AsP2SbSn2Zn2 in P1 / PBEsol / mixing enthalpy with respect to C2 Zn2Sn2As3Sb and C2 Zn2Sn2P3Sb -2.640 meV atom⁻¹